Computed values

hydroxylated α-Al2O3(0001) slab carrying 15.3 bridging OH groups per square nanometer of surface, Cl atom (in Cl4Mo; bonded to Mo; one of 4 alike) of the adsorbed product of the step O-H* + MoCl5 → O-MoCl4* + HCl, coverage 0.73 per nm² | r2SCAN on r2SCAN+rVV10 geometries (remark: the product may have lower forms) | Bader charge of Cl (ground state): -0.52 e | Bader charge of Cl (with the core hole, counting its charge): 0.09 e | adsorbate's gain of Bader electrons with the core hole (which overstates the charge transfer): 0.18 | range of the initial-state Cl 2p3/2 shifts over the like atoms (highest less lowest): 0.16 eV
bare Ru(0001), Cl atom (bonded to 3 Ru of the surface; one of 2 alike) of reacted SOCl2 (split into OS (on Ru) and 2 × Cl (on Ru)), coverage 0.99 per nm² | r2SCAN on r2SCAN+rVV10 geometries (remark: other products may be lower) | Bader charge of Cl (ground state): -0.46 e | Bader charge of Cl (with the core hole, counting its charge): -0.02 e | adsorbate's gain of Bader electrons with the core hole (which overstates the charge transfer): 0.62